DFT results

Zr5Al2Sb (I4/mcm, tetragonal) by r2SCAN → shortest Al–Al bond length 2.73 angstrom, closest Zr–Al contact distance 2.87 angstrom, closest Zr–Sb contact distance 3.02 angstrom
RhS2Br12 (R-3m) by r2SCAN+rVV10 → density of states at the Fermi level 0.58 per eV per atom
AgScZrS4 (Imma, orthorhombic) by r2SCAN → hole effective mass along the a axis 0.40 m_e, c-axis hole mass mh,c 0.70 m_e, hole mass along the b-axis 1.4 m_e
Ca2RhN2 (C2/m, monoclinic) by HSE06 → calculated smallest direct band-gap energy Eg,dir 0.24 eV